LiCrF$_6$ (space group R-3), (10-1) surface; r²SCAN+U+rVV10; E$_{surf}$ 0.22 J m-2
FeCo4Ni5 (space group Cmmm); r2SCAN; cell volume per atom 10.8 Å3/atom
Sr$_4$Ca$_6$(O$_2$)(PO$_4$)$_6$ (space group P-1); r2SCAN; enthalpy of formation -3.09 eV atom⁻¹
BaNiGeO (space group P4/nmm), compare: mixture; RPBE; RPBE equilibrium volume 18.87 Å3/atom; formation energy computed using the RPBE functional -1.260 eV atom⁻¹; largest magnetic moment on any atom in GGA-RPBE 0.00 Bohr magnetons